Simulation summary

Calculations on a (0001) slab of NiCoAsO$_6$ [P-31c] (terminated by half a layer of Ni, with 3 O beneath) with r2SCAN yield a Δz of surface Ni (positive away from the slab center) of -0.52 Å. With r2SCAN, we obtain for a (10-11) slab of PtGaO$_2$ [R-3m] (terminated by half a layer of Pt, with O beneath) a Δz of surface Pt (positive away from the slab center) of -0.54 Å.